AlAsSe3 in C2/m, No. 12 by r²SCAN+D4 → calculated smallest valence-to-conduction band separation at the same k-point 2.05 eV
AlBe4Co in F-43m, No. 216 by HSE06 hybrid DFT → calculated smallest valence-to-conduction band separation at the same k-point 0.97 eV
Nb3CsO8 in C2/m, No. 12 by HSE06 hybrid DFT → calculated smallest valence-to-conduction band separation at the same k-point 4.22 eV, calculated SOC-corrected band gap 4.03 eV, calculated density 4.57 g/cm3, energy relative to the most stable decomposition products 19 meV atom⁻¹
HgB4Se4 in P-3m1, No. 164 by HSE06 hybrid DFT → calculated smallest valence-to-conduction band separation at the same k-point 1.36 eV, calculated SOC-corrected band gap 0.65 eV
Sn2HfO4 in P4_2/mbc, No. 135 by r2SCAN meta-GGA → calculated smallest valence-to-conduction band separation at the same k-point 2.23 eV
Mo6AcLiSe6S2 in P1, No. 1 by HSE06 hybrid DFT → calculated smallest valence-to-conduction band separation at the same k-point 1.74 eV
BiScO4 in Cmmm by HSE06 hybrid DFT → calculated smallest valence-to-conduction band separation at the same k-point 1.80 eV
Zr3Y4O12 in P-1, No. 2 by HSE06 hybrid DFT → calculated smallest valence-to-conduction band separation at the same k-point 5.96 eV